DFT results

Compound; Space group; Case; Theory; Remark; Result
W6Fe7 mu phase; -; -; PBEsol+DMFT; -; calculated energy band gap 0.0 eV
Ca6AlSnO2; #225; +3% biaxial strain in the (001) plane; r2SCAN meta-GGA; -; "DOS within ~0.2 eV of EF 0.393 states/eV per atom; E(ε) − E(0) 8.114 meV atom⁻¹; ⟨σ∥⟩ (tension positive) 1.992 GPa"
C5H4O3; #14; -; rVV10; doubtful; me* 3.16 mₑ
Sr2Au4AgSn3; #115; -; r2SCAN meta-GGA; -; E_form -0.6 eV per atom
MgHgTe2; #15; -; r2SCAN meta-GGA; -; "transverse elastic wave velocity in the polycrystal 1.329 km s⁻¹; θD^el 137.0 K"
Sc6TeSe; Amm2; +2% biaxial strain in the (001) plane; PET-OMAD-S (machine-learned potential); -; volume per atom 22 Å3/atom
WMoCo; #44; -; DFT (PBEsol); -; calculated energy band gap 0.0 eV
VTe; #63; +1.2% uniaxial strain along [100]; WC; -; total magnetic moment per atom 0.0 μ_B/atom